HSE06 run on quartz (silica) (No. 154), P_Si-F_i, charge +1, spin 1/2, about C1 symmetry, nucleus: O with 2 Si at 1.68 to 1.88 Å, with the most spin (remark: HSE06, which gave the structure, may spread the hole too far) finished: oxygen-17 hyperfine interaction tensor eigenvalue closest to zero = 60.0 MHz, ¹⁷O principal hyperfine coupling constant (middle by magnitude) = 60.7 MHz, principal component of A(¹⁷O) with the largest absolute value = -288 MHz, core correction A_1c to the ¹⁷O Fermi-contact hyperfine coupling = 97.3 MHz
HSE06 run on monoclinic hafnium oxide, Co_Hf, charge +2, spin 3/2, about C1 symmetry, nucleus: O with 1 Co at 1.97 Å and 2 Hf at 2.30 to 2.44 Å, 1.97 Å from the atom with the most spin (remark: a lower, rearranged state exists; the ground state is unsure) finished: oxygen-17 hyperfine interaction tensor eigenvalue closest to zero = 19.3 MHz, ¹⁷O principal hyperfine coupling constant (middle by magnitude) = 24.1 MHz, principal component of A(¹⁷O) with the largest absolute value = -108 MHz, core correction A_1c to the ¹⁷O Fermi-contact hyperfine coupling = 38.6 MHz
HSE06 run on corundum (alumina), N_O, charge +2, spin 1/2, about C1 symmetry, nucleus: O with 4 Al at 1.85 to 2.01 Å, 2.41 Å from the atom with the most spin finished: oxygen-17 hyperfine interaction tensor eigenvalue closest to zero = -0.82 MHz, ¹⁷O principal hyperfine coupling constant (middle by magnitude) = -0.89 MHz, principal component of A(¹⁷O) with the largest absolute value = -44.0 MHz, core correction A_1c to the ¹⁷O Fermi-contact hyperfine coupling = 11.6 MHz